First-principles data

Crystal & Symmetry & System & Method & Result \\
\hline
monoclinic Ta₅C₂N₃ & Cm & niobium replacing tantalum (site 5 of 5), 1 in 15 & PBEsol & substitution energy 0.04 eV \\
rhombohedral Sn₄Bi₂P & R-3m & - & vdW-DF-cx & bulk modulus 47 GPa \\